Calculated properties

Compound, Case, Functional, Remark, in-plane IR intensity per cell (x + y) [km/mol]
alpha-cristobalite SiO2 (101) surface carrying 4.9 × 10¹⁴ single silanols/cm², "band of the Si-O stretch of OH bonded to Si (mixed with the motion of the slab's own bonds; bend of OH bonded to Hf and Si; 6 modes per cell) at the reacting site after the step O-H* + Hf(OiPr)4 → O-Hf(OiPr)3* + iPrOH, 1.6 nm² supercell", PBEsol, "not checked against measurements; another conformer than in r2SCAN+rVV10; the product may have lower forms; rough, from few k-points", 620